Computed values

According to r²SCAN+rVV10, acetylacetone (enol) adsorbed on Si(111), with one F on each top Si atom (molecularly adsorbed at 0.87 per nm²) (remark: an idealized termination) has a substrate deformation energy E_def,sub of 0.12 eV, an adsorbate preparation energy of 0.01 eV, an interaction energy of the deformed adsorbate and surface of -0.51 eV and a nonlocal vdW term of the adsorption energy of -0.30 eV.
According to r²SCAN+rVV10, a single rhodium atom on the (0001) face of zirconium (remark: this method missed its lab check on metal adatoms; the adatom is metastable, as it's lower once it enters or rearranges the surface; the slab's magnetism may be an artefact) has an adsorption energy relative to the free atom (negative = bound) of -6.530 eV.